DFT results

Nb3Si (space group I-4, #82), after r2SCAN structural relaxation; HSE06 + Boltzmann transport with a constant relaxation time (remark: the same calculation in r2SCAN missed its lab check on Hall coefficients for a constant mean free path; a component's sign depends on the scattering that is assumed); normal Hall coefficient at 295 K (low field along a, negative for n-type conduction) -15.4 ×10⁻¹⁰ m³/C; low-field ordinary R_H (295 K, H ∥ c) 10.9 ×10⁻¹⁰ m³/C; direction-averaged ordinary low-field Hall coefficient R_H at 295 K (negative for electrons) -6.67 ×10⁻¹⁰ m³/C
amorphous indium gallium zinc oxide with an atomic ratio of In:Ga:Zn = 5:1:3, Zn atom (bonded to 4 O; 3.58 Å from the defect) at an O vacancy (charge +2; the missing O was bonded to 1 In, 1 Ga and 2 Zn; nearest metals Zn at 2.0 Å, Zn at 2.3 Å, In at 2.6 Å, Ga at 2.9 Å and Ga at 3.2 Å); DFT-r2SCAN (remark: such values missed their lab check; a learned potential made the glass; includes a lasting rearrangement of the glass); nuclear quadrupole coupling constant C_Q of ⁶⁷Zn 16.5 MHz; EFG asymmetry parameter η 0.78
reduced-density amorphous InGaZnO4 (ρ = 4.75 g cm⁻³), H atom (of a hydroxyl; nearest O at 0.978 and 1.92 Å; its O has Zn at 2.02 Å (which has 4 O), Zn at 2.12 Å (4 O), In at 2.15 Å (5 O)) at interstitial H (charge +1; as a hydroxyl; nearest metals Zn at 2.3 Å, Zn at 2.4 Å, In at 2.6 Å, Zn at 2.7 Å and Ga at 2.9 Å); LAK on r2SCAN geometries (remark: such values missed their lab check, which had only other elements; a learned potential made the glass); nuclear quadrupole coupling constant C_Q of ²H 0.254 MHz; EFG asymmetry parameter η 0.08
NiAl (space group Pm-3m), free-standing 1.21 nm thick (110) film, 6 atomic layers, with 8.6 Cl atoms/nm² adsorbed in an ordered layer on the top face, 300 K, current along [001]; PBEsol on rescaled r2SCAN geometries (remark: not checked against measurements; the adsorbed atoms are so close that they probably repel and overlap); width-normalized ballistic conductance at ΔE_F = -0.2 eV 13.4 G₀/nm; width-normalized ballistic conductance at ΔE_F = -0.1 eV 14.0 G₀/nm; width-normalized ballistic conductance at ΔE_F = +0.1 eV 13.8 G₀/nm; width-normalized ballistic conductance at ΔE_F = +0.2 eV 13.2 G₀/nm
clean Pt(111) surface, inhibitor layer of butylphosphonic acid (bound by BuPO3H2 → PC4H10O3* + ½ H2), 1.67 nm² of surface per supercell; RPBE//r2SCAN+rVV10 (remark: r2SCAN+rVV10 missed its lab check on layers' densities and losses); coverage-dependent reaction energy per added molecule (3.6 to 4.2 molecules per nm²) -1.13 eV
rock salt-type Al0.75Sc0.25N:Y (8.33% of cations), fully relaxed, single Al32Sc12Y4N48 SQS; r2SCAN+rVV10 (remark: this method missed its lab check); total energy relative to the wurtzite structure 184.1 meV per formula unit
dehydrated amorphous SiO2 surface exposing strained silicon atoms and bearing 1.4 free OH groups per square nanometer, Cl atom (in ClF; bonded to F, and to O of the surface) of reacted ClF3 (split into ClFO (with O from the slab, with no bond to the surface) and 2 × F (on Si)), surface coverage 0.69 nm⁻²; r2SCAN on r2SCAN+rVV10 geometries (remark: one small patch, and a learned potential made the glass; the surface is metastable, as it has a lower form; other products may be lower; less sure, as electrons probably drifted into a level that the hole pulls down); QTAIM charge of Cl in the presence of the core hole, including the hole's charge 1.16 e; change in adsorbate Bader electron population from the ground state to the core-hole state (overestimates electron transfer) 0.82
clean Co(0001) surface, surface Co atom (bonded to 9 Co, and to Cl of the adsorbate; 0.1 Å above the adsorbate-free surface's top heavy atom; one of 6 alike) beside reacted Cl2 (split into 2 × Cl (on Co)), surface coverage 1.19 nm⁻²; r2SCAN ΔSCF on r2SCAN+rVV10 geometries (remark: other products may be lower; about the mean of a spin-split line); XPS chemical shift of Co 2p3/2 from the substrate component -0.18 eV; initial-state component of the Co 2p3/2 binding energy shift with respect to the substrate line -0.20 eV; Co 2p3/2 XPS shift due to final-state effects, measured from the substrate's own peak 0.02 eV
Fe_2 cluster on monolayer MoS2, lowest-energy geometry found, no chemical reaction with the support; HSE06+D3(BJ)//r2SCAN+rVV10 (remark: the same calculation in r2SCAN+rVV10 missed its lab check; rests on an intact structure that is metastable against reacting with the surface); energy gain per atom on clustering of isolated adatoms (positive if clustering is favourable) 0.21 eV; E_(N−1) + E_1 − E_N (adsorbed clusters and isolated adatom) 0.43 eV; average binding energy per atom of the supported cluster, free-atom reference (positive = bound) 1.40 eV
anatase TiO2 (space group I41/amd), Fe on Ti's site, charge +2, spin 2, about Cs symmetry, nucleus: Ti with 6 O at 1.89 to 2.03 Å, 3.02 Å from the atom with the most spin; DFT-HSE06 (remark: a lower, rearranged state exists); N↑ − N↓ in the atom's Voronoi cell 0.004 electrons; site-projected net spin of s character (PAW sphere) 0.001 electrons; l = 1 component of the spin population in the atom's PAW sphere 0.001 electrons; d contribution to the site's PAW-sphere spin magnetisation 0.002 electrons
amorphous Ta2O5 with 4.7 OH per nm², reaction O-[C5H13O2Si]* + MoO2Cl2 → O-MoO2Cl* + [C5H13O2Si]Cl at a full inhibitor layer of trimethoxy(propyl)silane (bound by Si(nPr)(OMe)3 + H* → SiC5H13O2* + CH4O; 1.6 per nm²), less one molecule per cell,, 1.27 nm² cell; ωB97M-V//r2SCAN+rVV10 (remark: not checked against measurements; one patch of a glass that a learned potential made; the slab has a lower form); ΔE_r for forming the adsorbed products from the non-interacting reactants -0.32 eV
amorphous Ga-Zn oxide (Ga:Zn = 1:1), Ga atom (bonded to 5 O; 3.24 Å from the defect) at interstitial H (charge -1; as a hydroxyl; nearest metals Ga at 2.4 Å, Zn at 2.4 Å, Zn at 2.7 Å, Zn at 3.1 Å and Zn at 3.2 Å); DFT-r2SCAN (remark: such values missed their lab check; a learned potential made the glass; metals trap two of the electrons, and in HSE06 such forms are almost never as stable as charge +1; includes a lasting rearrangement of the glass; the sign means little, as η is near 1); quadrupole interaction constant C_Q of the ⁷¹Ga nucleus -14.3 MHz; EFG asymmetry parameter η 0.98
wurtzite Al0.67Sc0.33N(0001) film sandwiched between Ru-terminated RuAl(001) electrodes under short-circuit conditions, 8 cation monolayers, alloy ordered with zigzag chains of the minor cation, misfit taken up by straining the CsCl-type RuAl, atomically abrupt interfaces, no domain walls; LDA on r2SCAN+rVV10 geometries (remark: the same calculation in r2SCAN+rVV10 missed its lab check; the electrode is strained by up to 5.5%; includes any change in the interface's bonding); Φ_n(P away from electrode) − Φ_n(P toward electrode) 0.56 eV
bare Cu(111), reaction CH3O3S* + H2 → MeSO3H + H* at a full inhibitor layer of methanesulfonic acid (bound by MeSO3H → CH3SO3* + ½ H2; 5.4 per nm²), 1.48 nm² cell, gas at 10 Pa; transition-state theory on optB88-vdW//r2SCAN+rVV10 (remark: r2SCAN+rVV10 missed its lab check on layers' densities and losses; the loss may only thin the layer); log10(net TOF / s⁻¹) at 150 °C, without competing reactions -6.2; log10(net TOF / s⁻¹) at 250 °C, without competing reactions -4.6; log10(net TOF / s⁻¹) at 350 °C, without competing reactions -3.5; log10(net TOF / s⁻¹) at 450 °C, without competing reactions -2.7
a-InZnO (In:Zn = 1:3), In atom (bonded to 6 O; 3.77 Å from the defect) at an O vacancy (charge 0; the missing O was bonded to 1 In and 3 Zn; nearest metals Zn at 1.7 Å, In at 1.9 Å, Zn at 2.1 Å, Zn at 2.4 Å and Zn at 3.2 Å); HSE06 on r2SCAN geometries (remark: such values missed their lab check, which had only other elements; a learned potential made the glass; it may ionize in a larger cell); ¹¹⁵In quadrupolar coupling constant C_Q -124 MHz
splitting of adsorbed Al(N(CH3)2)3F into surface-bound Al(N(CH3)2)3 and one fluorine adatom on the aluminum-terminated (110) face of Al3Ta; RPBE//rev-vdW-DF2 (remark: this method puts whole depositions too far uphill); energy of reaction with all species adsorbed separately -0.29 eV
layered hexagonal AlN alloyed with Gd (8.33% of the cation sublattice), flat layers imposed, epitaxially strained to the (0001) plane of the wurtzite phase at +2% biaxial strain, single Al44Gd4N48 SQS; r2SCAN+rVV10 (remark: not checked against measurements); relative energy with respect to the wurtzite film 288.1 meV per formula unit
zirconium monocarbide (space group Fm-3m, #225), cleavage along the (110) plane, stepped fracture surface, lateral cell size 4.71 Å by 6.66 Å; RPBE on rescaled r2SCAN geometries (remark: not checked against measurements); relaxed work of separation W_sep for the lowest-energy structure found with r2SCAN (both surfaces combined) 4.39 J/m²
zinc-blende gallium(III) phosphide (space group F-43m, #216), point defect As_P, with 1 × 10²⁰ cm⁻³ of charge-neutral defects; r2SCAN + T-matrix and Boltzmann transport (remark: this method missed its lab check); mode-averaged phonon-defect scattering rate at 0.5 THz with only the interatomic force constants (IFCs) perturbed 0.00012 ns⁻¹; mode-averaged phonon-defect scattering rate at 1 THz with only the interatomic force constants (IFCs) perturbed 0.0022 ns⁻¹; mode-averaged phonon-defect scattering rate at 1.5 THz with only the interatomic force constants (IFCs) perturbed 0.016 ns⁻¹; mode-averaged phonon-defect scattering rate at 2 THz with only the interatomic force constants (IFCs) perturbed 0.095 ns⁻¹; mode-averaged phonon-defect scattering rate at 3 THz with only the interatomic force constants (IFCs) perturbed 3.5 ns⁻¹
clean Ru(0001) surface, gain peak (mostly the C-H stretch of CH3 bonded to N; the 4th highest in wavenumber of 4 such) in the infrared difference spectrum (after less before, reacting groups only, field normal to the surface, 20 cm-1 line width) of the step Hf(NMe2)4 → Hf(NMe2)3* + NMe2*, computational cell 1.0 nm² in area; r2SCAN+rVV10 (remark: such values missed their lab check in r2SCAN+rVV10; the product may have lower forms); wave number (harmonic) 2784 1/cm
amorphous indium gallium zinc oxide with an atomic ratio of In:Ga:Zn = 2:1:3, Zn atom (bonded to 4 O at 1.95 to 2.02 Å), defect-free quenched configuration #1; HSE06 on r2SCAN geometries (remark: such values missed their lab check; a learned potential made the glass); nuclear quadrupole coupling constant C_Q of ⁶⁷Zn 18.9 MHz
pristine (100) surface of TiN, reaction WCl5 → WCl4* + Cl* at a full inhibitor layer of acetic acid (bound by AcOH → C2H3O2* + ½ H2; 5.6 per nm²), supercell area 1.78 nm², p_gas = 10 Pa; transition-state theory on optB88-vdW//r2SCAN+rVV10 (remark: not checked against measurements; a higher saddle may lie on the way; a product has no bond to the surface, and might desorb; each molecule is taken to wait as the bound ion; the adsorbed precursor is ionized, so this holds only at about one per cell; the product can fall back, so it assumes a further step that takes 1 s; with estimated vibrations); log10(net TOF / s⁻¹) at 250 °C, without competing reactions -27.9; log10(net TOF / s⁻¹) at 400 °C, without competing reactions -25.0; log10(net TOF / s⁻¹) at 550 °C, without competing reactions -23.2
gas-phase dissociation GaMe2(CH2Ph)⁻ → GaMe2 + CH2Ph⁻; ωB97M-V//ωB97X-D3(BJ) (remark: not checked against measurements); D(0 K) 2.03 eV
P63mc phase of ZnO incorporating 1.2×10²¹ Sb atoms per cm³ in place of 2.78% of its Zn atoms, without spin-orbit coupling, r2SCAN cell size and shape kept as before doping, periodically spaced neutral dopants, local point group 3m; HSE06 on r2SCAN geometries (remark: this method missed its lab check; another form is close in energy, and other methods may prefer it); calculated E_g(charged) − E_g(neutral) for the undoped host with as many extra electrons in jellium -0.136 eV; optical band gap widening (undoped host, same electron concentration, jellium background) 1.223 eV; m*_opt (undoped host + jellium, same electron concentration) 0.437 m_e; unscreened plasma energy E_p of the undoped host with an equal conduction-electron density on a uniform positive background 1.93 eV
AlN (space group P63mc), recoiling Al atom, wurtzite structure, bonded to 4 N, 192-atom cell at 0 K, kicked along [0.78 0.11 -0.89 -1], 52° from pointing at a bonded neighbour, on a line that passes 1.0 Å from the Al atom 4.2 Å ahead, one trajectory after a recoil of 42.8 eV; r2SCAN molecular dynamics; PKA kinetic energy at t = 36.34 fs 2.49 eV; PKA kinetic energy at t = 55.46 fs 0.57 eV; PKA kinetic energy at t = 81.83 fs 0.15 eV; PKA kinetic energy at t = 121.96 fs 0.01 eV; PKA kinetic energy at t = 181.99 fs 0.23 eV; PKA kinetic energy at t = 270.5 fs 0.29 eV
gas-phase dissociative ionization e⁻ + CuCp(NH3) → Cu(NH3) + Cp⁺ + 2 e⁻; r2SCAN-D4//ωB97X-D3(BJ) (remark: not checked against measurements); thermochemical threshold at 0 K 11.36 eV
wurtzite GaN (space group P63mc), In on Ga's site next to interstitial H, charge -1, Cs symmetry, local vibrational mode: the 3rd highest of 3; RPBE at r2SCAN's lattice; ω_harm (72-site cell, 1 k-point) 1168 1/cm
beta-silicon nitride, V_N–Mg_Si pair, N site in a shell of 3 Si, mean radius 1.73 Å, charge states +1 and 0 with net moments of 0 μB and 1 μB respectively; DD-r2SCAN (remark: one charge is never the lowest (negative U); such barriers missed their lab check, and real ones can be far lower); Marcus-theory energy barrier to electron capture, initial charge +1 0.99 eV; Marcus activation energy for hole capture by the defect in charge state 0 0.00 eV
clean W(110) surface, reaction BuNH2 → C4H10N* + H* (by N-H scission; BuNH2 = butylamine), 1.13 nm² of surface per supercell; r2SCAN+rVV10; atoms-in-molecules (AIM) charge of the reacting W atom at the transition state 0.40 e; atoms-in-molecules (AIM) charge of the reacting N atom at the transition state -1.13 e; atoms-in-molecules (AIM) charge of the reacting H atom at the transition state -0.04 e
amorphous indium gallium zinc oxide with an atomic ratio of In:Ga:Zn = 3:1:2, In atom (bonded to 5 O; 2.66 Å from the defect) at interstitial H (charge -1; as a hydroxyl; nearest metals Ga at 2.4 Å, In at 2.6 Å, In at 2.7 Å, Zn at 3.3 Å and In at 3.6 Å); HSE06 on r2SCAN geometries (remark: such values missed their lab check, which had only other elements; a learned potential made the glass; it may ionize in a larger cell; metals trap two of the electrons, and in HSE06 such forms are almost never as stable as charge +1); ¹¹⁵In quadrupolar coupling constant C_Q 103 MHz
Cu2O(100) with 5.6 bridging OH per nm² (a model of copper's native oxide), reaction O-H* + HfCpCl3 → O-HfCl3* + CpH (HfCpCl3 = trichloro(cyclopentadienyl)hafnium), 1.43 nm² cell; optB88-vdW//r2SCAN+rVV10 (remark: r2SCAN+rVV10 missed its lab check on barriers); E_TS relative to the separated reactants -0.30 eV
tetragonal (P42/nmc) ZrO2 with La on 12.5% of the cation sites and compensating vacancies on 3.12% of the O sites, with the dopants filling adjacent cation planes in turn, normal to the polar phase's a axis, fully relaxed Zr28La4O62 supercell; DFT-r2SCAN (remark: not checked against measurements; the tetragonal cell is distorted, and is tetragonal only on average; the cell is held, and may deform if free); average high-frequency dielectric constant ε_∞ 4.94